Simulation summary

Crystal & System & Functional & Remark & Change in work function on coating (the step in the vacuum level, with no band bending) [eV] \\
\hline
clean Cu$_2$O(111) surface & ordered monolayer of the thiol C10H5F17S (R-SH → RS* + H*, R = 1H,1H,2H,2H-perfluorodecyl, H* on a surface anion), molecular coverage 3.23 nm⁻², 1 per periodic cell & r2SCAN+rVV10 on rev-vdW-DF2 geometries & this kind of calculation missed its lab check; such changes were mostly too negative; a non-stoichiometric surface may be more stable; includes a rearrangement of the surface & -0.53 \\
adsorbate-free α-Al$_2$O$_3$(0001) & ordered monolayer of the amine C10H6F17N (R-NH2 → RNH2*, R = 1H,1H,2H,2H-perfluorodecyl), molecular coverage 3.41 nm⁻², 2 per periodic cell & optB88-vdW on rev-vdW-DF2 geometries & this kind of calculation missed its lab check; such changes were mostly too negative & -1.09 \\